Computed values

When Ta3Nb4C3N4 [P3m1] is calculated with PBEsol+DMFT, the maximum dynamically screened moment of a d shell in the paramagnetic state is 0.119 μ_B and the max. instantaneous d moment is 1.630 μ_B.
When a neutral native lithium interstitial ($\mathrm{Li_{i}}$) in Li$_{2}$MgCdBi$_{2}$ [P$\bar{4}$m2] (relative to the pure elements, supercell of 24 atoms) is calculated with LDA (remark: doubtful: it includes the strain energy of another functional's geometry), the E$_{form}$ is -0.3 eV.
We ran PBEsol on Co$_{2}$NiPd$_{2}$Pt$_{5}$Cu$_{6}$ [P1] and found that its volume is 13 A^3/atom.
When Cd substituting for Sb in Sr2SbSnP [P-1] (1 in 6) is calculated with r2SCAN+rVV10, the net μ$_{spin}$ per cell is 1 μ_B.
When a (001) film of Ba3Au2Ge4 (about 9 Å thick (on the ordered crystal's own axes)) is calculated with HSE03, the computed band-gap energy is 0.0 eV.
When the V$_{4}$Rh(001) surface [C2/m] (13.1 Å slab) is calculated with rev-vdW-DF2, the work function φ is 4.1 eV.
When TaNbAs$_{2}$Se$_{2}$ [C2/c] is calculated with r2SCAN+SOC, the volume is 19 A^3/atom.
When a phosphorus substitutional on selenium ($\mathrm{P_{Se}}$) (site 6 of 6) in TaW$_{3}$Se$_{6}$Te$_{2}$ [P3m1] (site fraction 1/18) is calculated with HSE06+D3(BJ) (remark: doubtful: the cell isn't fully relaxed), the substitution energy E$_{sub}$ is 1.2 eV.
When NbMo3S4Se4 [P-6m2] is calculated with vdW-DF2, the enthalpy of formation is -0.8 eV/atom.
When Li$_{4}$Sr$_{4}$Bi$_{3}$Sb [I4mm] is calculated with PET-MAD-S 1.6 (machine-learned potential), the transverse elastic wave velocity in the polycrystal is 2.188 km s⁻¹ and the Debye temperature from elastic constants is 233.5 K.
We ran PBEsol on a tin substitutional on aluminum ($\mathrm{Sn_{Al}}$) in Heusler TiCu$_{2}$Al (site fraction 1/8) and found that its substitution energy E$_{sub}$ is 0.8 eV.
When a 2D sheet of Ga$_{2}$Se$_{3}$ [C2/m] (layer number N = 1) is calculated with PBEsol+D3(BJ), the EA is 3.8 eV.
We ran mBEEF on the Pb$_{4}$O$_{2}$SBr$_{2}$(010) surface [C2/m] (8.1 Å slab) and found that its EA is 3.0 eV.
We ran r2SCAN+SOC on the TaRh$_{3}$(0001) surface [P6$_{3}$/mmc] (8.8 Å slab) and found that its E$_{surf}$ is 2.6 J/m².
When the LaSbO$_{4}$(001) surface [I4$_{1}$/a] (5.8 Å slab) is calculated with HSE06, the E$_{vac}$ − E$_{VBM}$ is 8.1 eV.
When the NaIBr$_{2}$(11$\bar{2}$0) surface [P6$_{3}$/mmc] (9.2 Å slab) is calculated with r²SCAN, the EA is 4.5 eV.
We ran r²SCAN on the MgRuNiGa(110) surface [F$\bar{4}$3m] (4.2 Å slab) and found that its E$_{surf}$ is 1.5 J/m².
When a sulfur substitutional on bromine ($\mathrm{S_{Br}}$) in Tl$_{5}$F$_{3}$Br$_{2}$ [C2/m] (16.7% S doping) is calculated with rMS-RPBEl, the computed maximum gap around the Fermi energy is 1.277 eV and the computed gap between the highest occupied and lowest unoccupied levels is 0.103 eV.
When a neutral indium-on-aluminum antisite defect ($\mathrm{In_{Al}}$) in Li$_{2}$InAlSe$_{4}$ [I$\bar{4}$2m] (relative to the pure elements, supercell of 40 atoms) is calculated with r²SCAN, the E$_{form}$ is 0.9 eV.
When the BaSrAgBi(110) surface [F$\bar{4}$3m] (8.6 Å slab) is calculated with PBEsol, the E$_{surf}$ is 0.5 J/m².
When the TaIrCo(10$\bar{1}$0) surface [P6$_{3}$/mmc] (14.6 Å slab) is calculated with PBEsol, the computed band-gap energy is 0.0 eV.
We ran LDA on a cobalt substitutional on silver ($\mathrm{Co_{Ag}}$) in AgAlS$_{2}$ [P3m1] (11.1% Co doping) and found that its net μ$_{spin}$ per cell is 2 μ_B and its maximum atom-resolved spin moment is 1.602 μ_B.
When Ba$_{4}$SiGeTe$_{8}$ [Pm] is calculated with PET-OMat-S (machine-learned potential), the enthalpy of formation is -1.1 eV/atom.
We ran r²SCAN on Ca substituting for Co in C15 TiCo2 [Fd-3m] (1 in 16) and found that its unit-cell parameter a is 6.692 Å, its mean dopant–neighbour distance over the 6 closest atoms is 2.488 Å and its relative change in volume per atom is 5.270 %.
When a tantalum substitutional on strontium ($\mathrm{Ta_{Sr}}$) in SrCu$_{2}$O$_{3}$ [Cmmm] (site fraction 1/6) is calculated with r2SCAN+rVV10, the DOS near E$_{F}$ (about ±0.4 eV) is 0.327 states/eV per atom.
When Ti5Pd [P2/m] is calculated with r²SCAN, the volume is 16 A^3/atom.
When a neutral vacancy on the bromine sublattice ($\mathrm{V_{Br}}$) (site 1 of 3) in NbTeBr$_{3}$ [P2/c] (40 atoms per supercell) is calculated with PBEsol, the net μ$_{spin}$ per cell is 0.995 μ_B and the maximum atom-resolved spin moment is 0.666 μ_B.
When the (311) surface of Au [Im-3m] (9.3 Å film) is calculated with PBEsol, the work function φ is 5.3 eV. When Au (Fm-3m) is measured, the work function is 5.1 eV (approximate).
When a magnesium substitutional on copper ($\mathrm{Mg_{Cu}}$) (site 2 of 3) in Co$_{2}$NiCu$_{3}$Al$_{6}$ [P1] (site fraction 1/9) is calculated with r²SCAN (remark: doubtful), the net μ$_{spin}$ per cell is 3.818 μ_B.
We ran r²SCAN on Zr$_{2}$WSi$_{2}$ [P4/mbm] and found that its DOS near E$_{F}$ (about ±0.4 eV) is 0.344 states/eV per atom.
We ran rVV10 on a neutral vacancy on the tellurium sublattice ($\mathrm{V_{Te}}$) (site 4 of 4) in Hf$_{2}$NbSe$_{2}$Te$_{4}$ [P3m1] (36 atoms per supercell) and found that its DOS near E$_{F}$ (about ±0.4 eV) is 0.481 states/eV per atom.
When the Sc$_{3}$Te$_{4}$(110) surface [C2/m] (11.6 Å slab) is calculated with MACE-MPA-0 (machine-learned potential), the E$_{surf}$ is 0.5 J/m².